Simulation summary

(V_As + O) near the interface of cation-terminated In₀.₅Ga₀.₅As(001) with overlying Al₂O₃, 2.0 Å into the In0.5Ga0.5As from interface 1, the upper cation-terminated (001) face of In0.5Ga0.5As against Al2O3 / DFT-r2SCAN (remark: one site in one model; shallow levels aren't counted; includes a wider rearrangement of the stack) / stable charge across the gap of In0.5Ga0.5As 1 e